- gamma-TiCu (space group P4/nmm): PBEsol product of resistivity and electron mean free path in the ab plane 9.302 10⁻¹⁶ Ω m², (ρλ)_c 13.63 10⁻¹⁶ Ω m²
- fluorite-type CoSi2 (space group Fm-3m), +1.5% uniaxial strain along [001], other dimensions held: PBEsol product of resistivity and electron mean free path in the ab plane 9.437 10⁻¹⁶ Ω m², (ρλ)_c 9.164 10⁻¹⁶ Ω m², energy relative to the unstrained structure 2.230 meV/atom, uniaxial stress σ (positive in tension) 3.736 GPa
- trigonal WMo₂ (space group P-3m1): PBEsol product of resistivity and electron mean free path in the ab plane 6.902 10⁻¹⁶ Ω m², (ρλ)_c 6.504 10⁻¹⁶ Ω m²
- hcp Ag (space group P63/mmc): PBE+rVV10L product of resistivity and electron mean free path in the ab plane 8.248 10⁻¹⁶ Ω m², (ρλ)_c 8.936 10⁻¹⁶ Ω m²